First-principles data

Formula & Space group & Functional & Computed E_gap [eV] \\
\hline
BaPd2Ga & #166 & hybrid DFT (HSE06) & 0.00 \\